Relaxed structures from a DFT study of a single Co adatom on Al(111) with Sn in a quarter of its top layer

They can include metastable forms and reference structures, such as a clean host or a free molecule. Learned potentials proposed many of the starting structures, and made any amorphous part.

A clean slab (Al60Sn4), relaxed in r2SCAN+rVV10 with the first 32 atoms held:
64
Lattice="11.284 0 0 5.642 9.7722 0 0 0 22.4" pbc="T T F"
Al 1.411 0.814 2
Al 4.232 0.814 2
Al 7.053 0.814 2
Al 9.874 0.814 2
Al 2.821 3.257 2
Al 5.642 3.257 2
Al 8.463 3.257 2
Al 11.284 3.257 2
Al 4.232 5.701 2
Al 7.053 5.701 2
Al 9.874 5.701 2
Al 12.695 5.701 2
Al 5.642 8.144 2
Al 8.463 8.144 2
Al 11.284 8.144 2
Al 14.105 8.144 2
Al 2.821 1.629 4.303
Al 5.642 1.629 4.303
Al 8.463 1.629 4.303
Al 11.284 1.629 4.303
Al 4.232 4.072 4.303
Al 7.053 4.072 4.303
Al 9.874 4.072 4.303
Al 12.695 4.072 4.303
Al 5.642 6.515 4.303
Al 8.463 6.515 4.303
Al 11.284 6.515 4.303
Al 14.105 6.515 4.303
Al 7.053 8.958 4.303
Al 9.874 8.958 4.303
Al 12.695 8.958 4.303
Al 15.515 8.958 4.303
Al 0.03 0.017 6.589
Al 2.791 0.017 6.589
Al 5.672 0.017 6.589
Al 8.433 0.017 6.589
Al 1.411 2.409 6.589
Al 4.231 2.443 6.586
Al 7.052 2.409 6.589
Al 9.873 2.443 6.586
Al 2.851 4.903 6.589
Al 5.612 4.903 6.589
Al 8.493 4.903 6.589
Al 11.254 4.903 6.589
Al 4.231 7.295 6.589
Al 7.053 7.329 6.586
Al 9.873 7.295 6.589
Al 12.695 7.329 6.586
Al 4.231 0.805 8.862
Al 9.873 0.805 8.862
Al 2.813 3.262 8.862
Al 5.65 3.262 8.862
Al 8.455 3.262 8.862
Al 11.292 3.262 8.862
Al 7.053 5.691 8.862
Al 12.695 5.691 8.862
Al 5.634 8.148 8.862
Al 8.471 8.148 8.862
Al 11.276 8.148 8.862
Al 14.113 8.148 8.862
Sn 1.411 0.814 9.913
Sn 7.053 0.814 9.913
Sn 4.232 5.701 9.913
Sn 9.874 5.701 9.913

A clean slab (Al60Sn4), relaxed in PBEsol with the first 32 atoms held:
64
Lattice="11.3542 0 0 5.6771 9.833 0 0 0 22.5393" pbc="T T F"
Al 1.419 0.819 2.012
Al 4.258 0.819 2.012
Al 7.096 0.819 2.012
Al 9.935 0.819 2.012
Al 2.839 3.278 2.012
Al 5.677 3.278 2.012
Al 8.516 3.278 2.012
Al 11.354 3.278 2.012
Al 4.258 5.736 2.012
Al 7.096 5.736 2.012
Al 9.935 5.736 2.012
Al 12.774 5.736 2.012
Al 5.677 8.194 2.012
Al 8.516 8.194 2.012
Al 11.354 8.194 2.012
Al 14.193 8.194 2.012
Al 2.838 1.639 4.33
Al 5.677 1.639 4.33
Al 8.516 1.639 4.33
Al 11.354 1.639 4.33
Al 4.258 4.097 4.33
Al 7.096 4.097 4.33
Al 9.935 4.097 4.33
Al 12.774 4.097 4.33
Al 5.677 6.555 4.33
Al 8.516 6.555 4.33
Al 11.354 6.555 4.33
Al 14.193 6.555 4.33
Al 7.096 9.014 4.33
Al 9.935 9.014 4.33
Al 12.774 9.014 4.33
Al 15.612 9.014 4.33
Al 0.026 0.015 6.629
Al 2.812 0.015 6.629
Al 5.704 0.015 6.629
Al 8.489 0.015 6.629
Al 1.419 2.428 6.629
Al 7.096 2.428 6.629
Al 4.258 2.458 6.607
Al 9.935 2.458 6.607
Al 2.865 4.932 6.629
Al 5.651 4.932 6.629
Al 8.542 4.932 6.629
Al 11.328 4.932 6.629
Al 4.258 7.344 6.629
Al 9.935 7.344 6.629
Al 7.096 7.375 6.607
Al 12.774 7.375 6.607
Al 4.258 0.812 8.9
Al 9.935 0.812 8.9
Al 2.833 3.281 8.9
Al 5.683 3.281 8.9
Al 8.51 3.281 8.9
Al 11.36 3.281 8.9
Al 7.096 5.729 8.9
Al 12.774 5.729 8.9
Al 5.671 8.198 8.9
Al 8.522 8.198 8.9
Al 11.348 8.198 8.9
Al 14.199 8.198 8.9
Sn 1.419 0.819 9.831
Sn 7.096 0.819 9.831
Sn 4.258 5.736 9.831
Sn 9.935 5.736 9.831

A clean slab (Al60Sn4), relaxed in RPBE with the first 32 atoms held:
64
Lattice="11.4993 0 0 5.7497 9.9587 0 0 0 22.8274" pbc="T T F"
Al 1.437 0.83 2.038
Al 4.312 0.83 2.038
Al 7.187 0.83 2.038
Al 10.062 0.83 2.038
Al 2.875 3.32 2.038
Al 5.75 3.32 2.038
Al 8.625 3.32 2.038
Al 11.499 3.32 2.038
Al 4.312 5.809 2.038
Al 7.187 5.809 2.038
Al 10.062 5.809 2.038
Al 12.937 5.809 2.038
Al 5.75 8.299 2.038
Al 8.624 8.299 2.038
Al 11.499 8.299 2.038
Al 14.374 8.299 2.038
Al 2.875 1.66 4.385
Al 5.75 1.66 4.385
Al 8.625 1.66 4.385
Al 11.499 1.66 4.385
Al 4.312 4.149 4.385
Al 7.187 4.149 4.385
Al 10.062 4.149 4.385
Al 12.937 4.149 4.385
Al 5.75 6.639 4.385
Al 8.624 6.639 4.385
Al 11.499 6.639 4.385
Al 14.374 6.639 4.385
Al 7.187 9.129 4.385
Al 10.062 9.129 4.385
Al 12.937 9.129 4.385
Al 15.812 9.129 4.385
Al 0.032 0.018 6.703
Al 2.843 0.018 6.703
Al 5.781 0.018 6.703
Al 8.593 0.018 6.703
Al 1.437 2.453 6.703
Al 4.312 2.49 6.689
Al 7.187 2.453 6.703
Al 10.062 2.49 6.689
Al 2.906 4.998 6.703
Al 5.718 4.998 6.703
Al 8.656 4.998 6.703
Al 11.468 4.998 6.703
Al 4.312 7.433 6.703
Al 10.062 7.433 6.703
Al 7.187 7.469 6.689
Al 12.937 7.469 6.689
Al 4.312 0.823 9.005
Al 10.062 0.823 9.005
Al 2.869 3.323 9.005
Al 5.756 3.323 9.005
Al 8.618 3.323 9.005
Al 11.506 3.323 9.005
Al 7.187 5.802 9.005
Al 12.937 5.802 9.005
Al 5.743 8.303 9.005
Al 8.631 8.303 9.005
Al 11.493 8.303 9.005
Al 14.38 8.303 9.005
Sn 1.437 0.83 10.12
Sn 7.187 0.83 10.12
Sn 4.312 5.809 10.12
Sn 10.062 5.809 10.12
